Simulation summary

o-HfO$_2$ in Pca2$_1$, orthorhombic, W replacing Hf ($\mathrm{W_{Hf}}$), charge +1, spin 1/2, about C1 symmetry, nucleus: Hf with 7 O at 2.03 to 2.26 Å, 3.47 Å from the atom with the most spin by HSE06 (remark: hardly checked against measurements for such a metal; the electron may be partly the host's own; the isotropic part lacks core polarization) → isotropic component of the ¹⁷⁷Hf hyperfine tensor 12.4 MHz, dipolar ¹⁷⁷Hf hyperfine coupling constant T (A∥ = a$_{iso}$ + 2T) 0.34 MHz
ordered Hf$_{0.5}$Zr$_{0.5}$O$_2$ in Pc, monoclinic, Sc–W complex ($\mathrm{Sc_{Hf}}$–$\mathrm{W_{Hf}}$), polar orthorhombic phase, Hf and Zr in alternate (001) planes, charge 0, spin 1/2, about C1 symmetry, nucleus: Hf with 7 O at 2.03 to 2.26 Å, 3.8 Å from the atom with the most spin by HSE06 (remark: hardly checked against measurements for such a metal; the isotropic part lacks core polarization) → isotropic component of the ¹⁷⁷Hf hyperfine tensor 2.94 MHz, dipolar ¹⁷⁷Hf hyperfine coupling constant T (A∥ = a$_{iso}$ + 2T) 0.30 MHz